DFT results

| Compound | Space group | Theory | Remark | Result |
|---|---|---|---|---|
| monoclinic Cd$_2$HgAsI$_3$ | Pm | r²SCAN+D3(BJ) | - | hole conductivity effective mass (directional harmonic mean) 0.672 m_0 |
| cubic Co-Al compound Co$_3$Al | Fm-3m | PBEsol | - | net spin moment 1.00 μ_B/atom |
| monoclinic indium zinc tin nitride (In$_2$ZnSnN$_4$) | Pm | MACE-MPA-0 (machine-learned potential) | without LO-TO splitting | highest optical phonon frequency at Γ 593 cm-1 |
| Ag2 Al2 S1 Se2 Te1 | C2 | r2SCAN | - | cell length a 12.40 Å; b-axis lattice constant 6.007 Å; lattice constant c 6.060 Å; D$_{calc}$ 4.854 g/cm3; avg. NN distance r$_{NN}$ 2.416 Å; conventional unit-cell parameter β 117.1 degrees |